Simulation summary

## SnSi2Ge3 (Imm2)
GGA-PBEsol results
VRH shear modulus G: 46.99 GPa
VRH Young's modulus: 115.2 GPa
Poisson's ratio from the Hill-averaged bulk and shear moduli: 0.225
calculated Vickers hardness (empirical relation): 7.096 GPa
longitudinal wave velocity of the polycrystalline aggregate: 5.340 km/s

## ordered Cd0.5Hg0.25Mg0.25Te (Pmm2, orthorhombic)
MACE-MPA-0 (machine-learned potential) results
VRH shear modulus G: 12.60 GPa
VRH Young's modulus: 33.60 GPa
Poisson's ratio from the Hill-averaged bulk and shear moduli: 0.334
longitudinal wave velocity of the polycrystalline aggregate: 3.035 km/s
polycrystalline shear wave velocity: 1.516 km/s
elastic Debye temperature θ_D: 152.8 K

## Ru3AlNi2 (P3m1)
HSE results
VRH shear modulus G: 122.8 GPa
VRH Young's modulus: 316.6 GPa
second-order elastic constant C11: 436.4 GPa
second-order elastic constant C12: 160.8 GPa
second-order elastic constant C13: 151.6 GPa
second-order elastic constant C33: 449.9 GPa

## ordered Ba0.5Sr0.5In0.25Ga0.75Al (I4mm, tetragonal)
PET-OMat-S (machine-learned potential) results
VRH shear modulus G: 17.93 GPa
VRH Young's modulus: 44.37 GPa
highest Gamma-point phonon wavenumber of the calculated cell: 242.4 1/cm
BaSrGa2Al2–BaSrIn2Al2 mixing energy (P4mm endmembers as reference): 1.144 meV/atom
Poisson's ratio from the Hill-averaged bulk and shear moduli: 0.237
longitudinal wave velocity of the polycrystalline aggregate: 3.465 km/s

## GaIn2As2Sb (I-4m2, tetragonal)
GGA-PBEsol results
VRH shear modulus G: 25.68 GPa
VRH Young's modulus: 66.39 GPa
second-order elastic constant C11: 91.60 GPa
second-order elastic constant C12: 26.75 GPa
second-order elastic constant C13: 41.54 GPa
second-order elastic constant C33: 76.90 GPa

## lanthanum manganese cobalt germanide La2Mn3CoGe4 (C222, orthorhombic)
PET-OMat-S (machine-learned potential) results
VRH shear modulus G: 46.38 GPa
VRH Young's modulus: 117.7 GPa
highest Gamma-point phonon wavenumber of the calculated cell: 266.7 1/cm
LaMn2Ge2–LaCo2Ge2 mixing energy (I4/mmm endmembers as reference): 13.23 meV/atom
Poisson's ratio from the Hill-averaged bulk and shear moduli: 0.269
longitudinal wave velocity of the polycrystalline aggregate: 4.502 km/s

## GaAlAsBi (P3m1, trigonal)
r²SCAN results
VRH shear modulus G: 32.64 GPa
VRH Young's modulus: 82.02 GPa
second-order elastic constant C11: 105.6 GPa
second-order elastic constant C12: 37.98 GPa
second-order elastic constant C13: 24.25 GPa
second-order elastic constant C33: 121.0 GPa

## CdGaSbSe (R3m, rhombohedral)
SevenNet-l3i5 (machine-learned potential) results
VRH shear modulus G: 15.90 GPa
VRH Young's modulus: 41.88 GPa
second-order elastic constant C11: 60.08 GPa
second-order elastic constant C12: 27.04 GPa
second-order elastic constant C13: 24.72 GPa
second-order elastic constant C33: 70.10 GPa

## Ga7P3As2Sb2 (R3m)
PET-OMat-S (machine-learned potential) results
VRH shear modulus G: 35.90 GPa
VRH Young's modulus: 89.30 GPa
second-order elastic constant C11: 109.4 GPa
second-order elastic constant C12: 33.03 GPa
second-order elastic constant C13: 28.52 GPa
second-order elastic constant C33: 123.8 GPa

## ordered K0.5Na0.25Li0.25CuSe (C2/m, monoclinic)
MACE-MPA-0 (machine-learned potential) results
VRH shear modulus G: 16.50 GPa
VRH Young's modulus: 42.33 GPa
highest Gamma-point phonon wavenumber of the calculated cell: 202.9 1/cm
Poisson's ratio from the Hill-averaged bulk and shear moduli: 0.283
longitudinal wave velocity of the polycrystalline aggregate: 3.568 km/s
polycrystalline shear wave velocity: 1.963 km/s

## magnesium gold gallium selenide Mg2AuGaSe4 (I-42m, tetragonal)
PET-OMat-S+D3(BJ) (machine-learned potential) results
VRH shear modulus G: 16.49 GPa
VRH Young's modulus: 45.08 GPa
second-order elastic constant C11: 72.04 GPa
second-order elastic constant C12: 53.75 GPa
second-order elastic constant C13: 47.46 GPa
second-order elastic constant C33: 67.20 GPa

## MgNaAgSnS4 (I-4, tetragonal)
PET-OMat-S (machine-learned potential) results
VRH shear modulus G: 12.66 GPa
VRH Young's modulus: 34.39 GPa
second-order elastic constant C11: 52.31 GPa
second-order elastic constant C12: 36.16 GPa
second-order elastic constant C13: 34.87 GPa
second-order elastic constant C33: 49.08 GPa

## InGaP2O8 (C2)
GGA-PBEsol results
VRH shear modulus G: 15.98 GPa
VRH Young's modulus: 34.64 GPa
Poisson's ratio from the Hill-averaged bulk and shear moduli: 0.084
longitudinal wave velocity of the polycrystalline aggregate: 3.190 km/s
polycrystalline shear wave velocity: 2.150 km/s

## In2Ga2PSbAsN (Pm)
PET-OMat-S (machine-learned potential) results
VRH shear modulus G: 29.42 GPa
VRH Young's modulus: 75.82 GPa
highest Gamma-point phonon wavenumber of the calculated cell: 454.7 1/cm
In2Ga2PSbAs2–In2Ga2PSbN2 mixing energy (Pm endmembers as reference): 34.93 meV/atom
Poisson's ratio from the Hill-averaged bulk and shear moduli: 0.289
calculated Vickers hardness (empirical relation): 4.443 GPa

## Sc-Rh-In compound Sc3Rh2In3 (P-62m, hexagonal)
PET-OMAD-S (machine-learned potential) results
VRH shear modulus G: 50.55 GPa
VRH Young's modulus: 129.4 GPa
second-order elastic constant C11: 174.0 GPa
second-order elastic constant C12: 73.06 GPa
second-order elastic constant C13: 68.40 GPa
second-order elastic constant C33: 124.9 GPa

## Ti2SiN (R3m, rhombohedral)
SevenNet-l3i5 (machine-learned potential) results
VRH shear modulus G: 83.98 GPa
VRH Young's modulus: 218.2 GPa
second-order elastic constant C11: 284.6 GPa
second-order elastic constant C12: 125.0 GPa
second-order elastic constant C13: 128.8 GPa
second-order elastic constant C33: 295.5 GPa

## ordered AlP0.75As0.25 (P3m1, trigonal)
SevenNet-l3i5+D3(BJ) (machine-learned potential) results
VRH shear modulus G: 37.73 GPa
VRH Young's modulus: 99.23 GPa
second-order elastic constant C11: 148.7 GPa
second-order elastic constant C12: 70.69 GPa
second-order elastic constant C13: 51.75 GPa
second-order elastic constant C33: 158.9 GPa

## W3Mo (Pm-3n)
PET-OMAD-S (machine-learned potential) results
VRH shear modulus G: 128.1 GPa
VRH Young's modulus: 335.7 GPa
second-order elastic constant C11: 535.0 GPa
second-order elastic constant C12: 173.7 GPa
second-order elastic constant C44: 101.5 GPa
Poisson's ratio from the Hill-averaged bulk and shear moduli: 0.310

## Li2MgHfSe4 (P2/m)
PET-OMAD-S+D3(BJ) (machine-learned potential) results
VRH shear modulus G: 34.45 GPa
VRH Young's modulus: 84.36 GPa
Poisson's ratio from the Hill-averaged bulk and shear moduli: 0.224
longitudinal wave velocity of the polycrystalline aggregate: 4.060 km/s
polycrystalline shear wave velocity: 2.421 km/s
elastic Debye temperature θ_D: 300.0 K

## AgCuScAlS4 (I-4, tetragonal)
PET-OMAD-S (machine-learned potential) results
VRH shear modulus G: 17.34 GPa
VRH Young's modulus: 48.35 GPa
highest Gamma-point phonon wavenumber of the calculated cell: 417.6 1/cm
AgCuAl2S4–AgCuSc2S4 mixing energy (I-42m endmembers as reference): -7.512 meV/atom
Poisson's ratio from the Hill-averaged bulk and shear moduli: 0.394

## Mg3HgO4 (Pmmm)
PET-OMAD-S (machine-learned potential) results
VRH shear modulus G: 63.76 GPa
VRH Young's modulus: 167.0 GPa
Poisson's ratio from the Hill-averaged bulk and shear moduli: 0.309
longitudinal wave velocity of the polycrystalline aggregate: 5.972 km/s
polycrystalline shear wave velocity: 3.137 km/s
elastic Debye temperature θ_D: 472.3 K

## Sc-Pd-Al-Ga compound ScPd4AlGa2 (P4/mmm, tetragonal)
MACE-MPA-0 (machine-learned potential) results
remark: doubtful: it relaxed to a cell whose proportions differ from the given one's by over 8%
VRH shear modulus G: 32.69 GPa
VRH Young's modulus: 90.43 GPa
second-order elastic constant C11: 185.5 GPa
second-order elastic constant C12: 82.62 GPa
second-order elastic constant C13: 121.1 GPa
second-order elastic constant C33: 140.8 GPa

## MnPd8 (I4/mmm)
MACE-MPA-0 (machine-learned potential) results
VRH shear modulus G: 49.99 GPa
VRH Young's modulus: 134.1 GPa
second-order elastic constant C11: 225.6 GPa
second-order elastic constant C12: 73.43 GPa
second-order elastic constant C13: 125.0 GPa
second-order elastic constant C33: 173.2 GPa

## H-LaBO3 (P21/m, monoclinic)
PET-OMAD-S (machine-learned potential) results
VRH shear modulus G: 33.57 GPa
VRH Young's modulus: 89.33 GPa
Poisson's ratio from the Hill-averaged bulk and shear moduli: 0.331
longitudinal wave velocity of the polycrystalline aggregate: 5.172 km/s
polycrystalline shear wave velocity: 2.601 km/s
elastic Debye temperature θ_D: 367.1 K

## copper nickel antimonide CuNiSb (F-43m, cubic)
MACE-MPA-0 (machine-learned potential) results
VRH shear modulus G: 27.78 GPa
VRH Young's modulus: 75.88 GPa
second-order elastic constant C11: 123.8 GPa
second-order elastic constant C12: 79.19 GPa
second-order elastic constant C44: 32.20 GPa
Poisson's ratio from the Hill-averaged bulk and shear moduli: 0.365

## Au-Rh compound AuRh3 (P-6m2, hexagonal)
PET-OMat-S (machine-learned potential) results
VRH shear modulus G: 62.63 GPa
VRH Young's modulus: 169.9 GPa
second-order elastic constant C11: 322.2 GPa
second-order elastic constant C12: 146.8 GPa
second-order elastic constant C13: 134.2 GPa
second-order elastic constant C33: 297.8 GPa

## K2BeO2 (I4/mmm)
BEEF-vdW results
VRH shear modulus G: 13.03 GPa
VRH Young's modulus: 34.01 GPa
second-order elastic constant C11: 45.41 GPa
second-order elastic constant C12: 14.76 GPa
second-order elastic constant C13: 17.95 GPa

## zinc hafnium nitride ZnHfN2 (I41/amd, tetragonal)
PET-OMat-S (machine-learned potential) results
VRH shear modulus G: 89.92 GPa
VRH Young's modulus: 231.2 GPa
second-order elastic constant C11: 373.9 GPa
second-order elastic constant C12: 190.7 GPa
second-order elastic constant C13: 136.5 GPa
second-order elastic constant C33: 158.0 GPa

## NaSnAs (P63mc)
PET-MAD-S 1.6+D3(BJ) (machine-learned potential) results
VRH shear modulus G: 21.73 GPa
VRH Young's modulus: 53.37 GPa
second-order elastic constant C11: 75.61 GPa
second-order elastic constant C12: 18.50 GPa
second-order elastic constant C13: 20.88 GPa
second-order elastic constant C33: 37.47 GPa

## K5CuSbAs (R3m, rhombohedral)
PET-MAD-S 1.6 (machine-learned potential) results
VRH shear modulus G: 9.63 GPa
VRH Young's modulus: 24.72 GPa
second-order elastic constant C11: 35.95 GPa
second-order elastic constant C12: 14.99 GPa
second-order elastic constant C13: 4.95 GPa
second-order elastic constant C33: 49.89 GPa

## Sr-Ag-Cu-Zn compound SrAgCuZn (R3m, rhombohedral)
PET-OMAD-S (machine-learned potential) results
VRH shear modulus G: 20.77 GPa
VRH Young's modulus: 53.95 GPa
second-order elastic constant C11: 100.9 GPa
second-order elastic constant C12: 45.03 GPa
second-order elastic constant C13: 19.53 GPa
second-order elastic constant C33: 57.58 GPa

## Zr-Nb-Mo compound ZrNbMo (I4mm, tetragonal)
MACE-MPA-0 (machine-learned potential) results
VRH shear modulus G: 29.13 GPa
VRH Young's modulus: 82.07 GPa
second-order elastic constant C11: 256.8 GPa
second-order elastic constant C12: 80.02 GPa
second-order elastic constant C13: 102.1 GPa
second-order elastic constant C33: 272.8 GPa